Calculated properties

rev-vdW-DF2 predicts that decomposition of surface-bound Ta(CH3) to Ta* and CH3* on Si-terminated TaSi2 (10-12) (remark: this method missed its lab check; an earlier saddle may be higher; no saddle, and the path may rise further; the top lies below the separated reactants or products) has a forward barrier on the proposed reaction coordinate, measured from the adsorbed reactant of 0.42 eV.

r2SCAN+rVV10 gives a vacuum-separated Hf0.5Zr0.5O2 (001) slab containing 6 cation planes and constructed from the tetragonal structure (space group P42/nmc) (hkl relative to a 3.6 Å × 3.6 Å × 5.2 Å cell, alternating Hf and Zr cation planes, each surface covered with 2 HF per 26 Å² cell) (remark: not checked against measurements; it may have no barrier to the lower form; only metastable) an average cation Bader charge in cation layer 1 from the surface (averaged over both surfaces) of 2.68 e, an average cation Bader charge in cation layer 2 from the surface (averaged over both surfaces) of 2.69 e and an average cation Bader charge in cation layer 3 from the surface (averaged over both surfaces) of 2.68 e.

r2SCAN ΔSCF on r2SCAN+rVV10 geometries predicts that an Al atom (bonded to O and 2 C) of gaseous isopropoxodimethylaluminium (AlMe2(OiPr)) (isolated, in vacuum) (remark: its lab check passed, but lacked some of these elements) has an Al 2p3/2 CLS relative to Al coordinated to 3 Cl in an isolated AlCl3 molecule of -3.20 eV, an Al 2p3/2 BE shift, initial-state part (reference: Al bonded to 3 Cl in gas-phase AlCl3) of -3.26 eV and an Al 2p3/2 final-state shift (screening part only) vs. Al bonded to 3 Cl in AlCl3(g) of 0.06 eV.

r2SCAN ΔSCF gives an O atom (bonded to 2 Si at 1.60 to 1.63 Å with an angle of 148°; 4.4 Å into the amorphous SiO2 from the electrode's outer plane) in a stack of amorphous HfO2 and amorphous SiO2 between TiN(001) electrodes with 1.7 more O per nm² (remark: atoms' shifts narrowly missed their lab check; one small model of the interface; the oxide's binding energies are probably too high) an O 1s core-electron binding energy (CEBE) from the Fermi level, with one-line calibration to experiment of 533.20 eV.

transition-state theory on rev-vdW-DF2//r2SCAN+rVV10 predicts that the reaction O-[C4H12NSi]* + HfCl4 → O-HfCl3* + [C4H12NSi]Cl at a full inhibitor layer of bis(dimethylamino)dimethylsilane (bound by SiMe2(NMe2)2 + H* → SiC4H12N* + C2H7N; 3.1 per nm²) on a-Ta2O5 with an OH site density of 4.7 sites/nm² (at a gas pressure of 10 Pa, in a 1.27 nm² simulation cell) (remark: not checked against measurements; one patch of a glass that a learned potential made; the slab has a lower form; with estimated vibrations) has a log10 of the first-order rate constant for reaction of the adsorbed species, in s⁻¹, at 250 °C of -6.8.

TASK on r2SCAN+rVV10 geometries gives a shorted metal-insulator-metal capacitor with TiN(001) electrodes and a wurtzite Al0.67Sc0.33N(0001) dielectric (thickness = 8 cation planes, lower-concentration cation in ordered zigzag chains, misfit strain applied to the rock-salt TiN electrodes, abrupt interfaces and a single domain assumed) (remark: the same calculation in r2SCAN+rVV10 missed its lab check; the electrode is strained by up to 5.6%; a band edge is near the Fermi level in r2SCAN+rVV10, so carriers may spill into the film; includes any change in the interface's bonding) an electron barrier change ΔΦn upon polarization switching (away from the electrode minus toward it) of 1.22 eV.

r2SCAN+rVV10 predicts that Sn at the coincidence interface of Cu(111) with two sheets of graphene (one solute atom per 0.66 nm², matched at 12:13 surface cells, rotated by 16.1°, graphene strained by -1.5% and -1.5%) (remark: the same calculation in r2SCAN missed its lab check; an idealized interface, with no sites tried inside the graphene) has a W_sep(with solute) − W_sep(clean) per solute atom (Rice-Wang, solute on the graphene fracture surface) of 3.75 eV and a change in the work of separation per area (solute on the graphene fracture surface) of 0.91 J/m².

B2GP-PLYP-D3(BJ)//ωB97X-D3(BJ) gives the gas-phase dissociative electron attachment e⁻ + ZnMe(OAc) → ZnMe + OAc⁻ (remark: not checked against measurements) a thermodynamic threshold (T = 0 K) of 1.35 eV.

LC-ωPBE-D3(BJ)/SMD//B3LYP-D4 gives Si-H bond cleavage in Si(GeH3)2(OH)-H (SiGe cluster model) by aqueous HF2⁻ (1 M etchant, 3 more waters treated explicitly, associative channel) (remark: this method missed its lab check) a Gibbs energy of activation at 25 °C taken as the largest increase from the reactants or any preceding minimum of 78.8 kJ mol⁻¹ and a log10 of the Eyring rate constant per bond (s⁻¹) at 25 °C and 1 M etchant of -1.0.

HSE06-D3(BJ)//r2SCAN+rVV10 predicts that the etch step *Ga + *AsH2 + HCl(g) → *Ga-Cl + AsH3(g) (HCl turning AsH2 into AsH3; once the site has reacted with 1 HCl) on GaAs(110), with one OH on each top Ga and one H on each top As (1.35 nm² cell) (remark: not checked against measurements; other bonds change too; the surface is metastable, as it has a lower form) has an energy of adsorption before the reaction step (negative if bound) of -0.54 eV and a reaction energy from the separated reactants to the separated products, at the best site found of -0.16 eV.

r2SCAN predicts that a substitutional silicon impurity at the oxygen site (Si(O)) in polar orthorhombic zirconium(IV) oxide (at the 4a Wyckoff position with 3 Zr + 1 O neighbours, average distance 2.23 Å) has a nearest-neighbour Si–O distance, charge state +4 of 1.69 angstrom, a Si dopant offset from the lattice site at q = +4 of 1.74 angstrom, a nearest-neighbour Si–O distance, charge state +2 of 1.73 angstrom, a Si dopant offset from the lattice site at q = +2 of 1.14 angstrom, a nearest-neighbour Si–O distance, charge state +1 of 1.83 angstrom and a Si dopant offset from the lattice site at q = +1 of 1.04 angstrom.

B2GP-PLYP-D3(BJ)//ωB97X-D3(BJ) predicts that the gas-phase dissociative electron attachment e⁻ + HfCp2F → HfCp2 + F⁻ (remark: not checked against measurements; a ground state's spin is unsure) has a thermodynamic threshold (T = 0 K) of 3.49 eV.

RPBE//rev-vdW-DF2 gives the dissociation of adsorbed IrF into adsorbed Ir and F on Ir(111) with 2.9 preadsorbed I atoms per nm² (lateral cell area: 1.03 nm²) (remark: this method puts whole depositions too far uphill) a reaction energy at infinite separation of the adsorbed species of 0.86 eV.

r2SCAN gives cleavage along the (111) plane of cobalt monoaluminide in No. 221 (fracture surfaces ending in Al and Co layers respectively, originally 0.81 Å apart) a dangling-bond density of the as-cut surface of 87.1 per nm² and a longitudinal elastic constant normal to the plane of 420 GPa.

B2GP-PLYP-D3(BJ)//ωB97X-D3(BJ) predicts that gaseous Zn(allyl) (name: (allyl)zinc) (remark: not checked against measurements) has a vertical ionisation energy (VIE) of 6.96 eV, an adiabatic IE of 6.89 eV, an EA (vertical) of 0.99 eV, an adiabatic electron affinity (EA_a) of 1.16 eV and an anion vertical detachment energy of 1.24 eV.

DD-PBE0 predicts that the N-for-O substitution in amorphous In-Ga oxide with 2 In to every 1 Ga (remark: a learned potential made the glass; not checked against measurements, and a related check on crystals missed; a single hole may be bound too weakly) has a site-to-site standard deviation of the +1/0 thermodynamic transition level of 0.47 eV, a site-to-site standard deviation of the 0/-1 thermodynamic transition level of 0.28 eV, a standard deviation over sites of the (+1/0) transition level above the valence band maximum of 0.44 eV and a standard deviation over sites of the (0/-1) transition level above the valence band maximum of 0.31 eV.

B3LYP-D4/C-PCM with no outer waters predicts that [SiF3(OH)(H2O)]⁰(aq) (trigonal-bipyramidal geometry, singlet state) has a r(O–H) for the most positive H of 0.974 angstrom, a zero-point vibrational energy of 127.4 kJ mol⁻¹ and a coordination number of Si of 5.

HSE06 ΔSCF gives an O atom (bonded to 4 Hf at 2.10 to 2.27 Å; 5.4 Å into the orthorhombic HfO2 from the interface) in a stack of layer of (100)-oriented o-HfO2 with an amorphous Al2O3 underlayer (remark: atoms' shifts narrowly missed their lab check; one small model of the interface) an O 1s binding energy minus its mean value inside the orthorhombic HfO2 of 0.24 eV.

ωB97M-V//r2SCAN+rVV10 predicts that the ligand transfer O* + NbF5 → O-NbF4* + F*, which hands F to a top Mg atom (originally bonded to 5 O) on MgO(100) at zero adsorbate coverage (A = 1.41 nm² per surface cell) (remark: not checked against measurements) has an energy of adsorption before the reaction step (negative if bound) of -3.15 eV and a reaction energy from the separated reactants to the product of -0.46 eV.

transition-state theory on ωB97M-V//r2SCAN+rVV10 predicts that the reaction O-H* + MoO2Cl2 → O-MoO2Cl* + HCl at a full inhibitor layer of CF3C2H4SH (bound by CF3C2H4SH + OH* → C3H4SF3* + H2O; 2.7 per nm²) on a-Al2O3 with an OH site density of 7.2 sites/nm² (at a gas pressure of 10 Pa, in a 1.11 nm² simulation cell) (remark: not checked against measurements; an unconfirmed saddle; one patch of a glass that a learned potential made; the separated products may be too high; the slab has a lower form; with estimated vibrations) has a log10 of the net turnover frequency in s⁻¹ at 250 °C, neglecting competing reactions of -1.2, a log10 of the net turnover frequency in s⁻¹ at 400 °C, neglecting competing reactions of -1.0 and a log10 of the net turnover frequency in s⁻¹ at 550 °C, neglecting competing reactions of -0.8.

scalar-relativistic MP2 predicts that an isolated neutral F–Xe atom pair (state: lowest found, energy reference: free atoms) (remark: not checked against measurements) has a V(r = 0.2 Å) of 8775.5 eV, a V(r = 0.25 Å) of 5406.6 eV, a V(r = 0.3 Å) of 3579.5 eV, a V(r = 0.35 Å) of 2499.3 eV, a V(r = 0.4 Å) of 1788.8 eV and a V(r = 0.45 Å) of 1294.8 eV.

B2GP-PLYP-D3(BJ)//ωB97X-D3(BJ) gives the gas-phase dissociative ionization e⁻ + SnCl3(OPh) → SnCl3 + OPh⁺ + 2 e⁻ (remark: not checked against measurements) a thermodynamic threshold (T = 0 K) of 10.95 eV.

r2SCAN gives an O atom (bonded to 3 Ga; 3.21 Å from the defect) at an O vacancy (charge 0; the missing O was bonded to 3 Ga; nearest metals Ga at 1.6 Å, Ga at 1.6 Å, Ga at 2.3 Å, Ga at 3.3 Å and Ga at 3.7 Å) in amorphous ternary oxide containing gallium and zinc in a mole ratio of 5 to 1 (remark: such values missed their lab check; a learned potential made the glass) a ¹⁷O QCC (C_Q) of 4.40 MHz and a quadrupole asymmetry parameter η of 0.28.

r2SCAN gives H on O's site in a stack of orthorhombic Hf0.5Zr0.5O2 between TiN(111) electrodes with 5.6 more O per nm² (1.2 Å from the electrode's outer plane at interface 2, at a site bonded to 3 Ti + 1 Zr, 6.3×10¹³ per cm²) (remark: one site in one model) an electron transfer to the electrode from the defect (QTAIM/Bader), number of electrons of 0.35, a nearest-neighbor distance of the H atom, to Ti of 2.04 angstrom and a Bader partial charge of H of -0.78 e.